Calculated properties

- intermetallic Co2Al5 (P63/mmc, hexagonal), +2.4% (0001) biaxial strain: WC theoretical bandgap energy 0.00 eV
- intermetallic MoPt (P-6m2, hexagonal): GGA-PBE theoretical bandgap energy 0.00 eV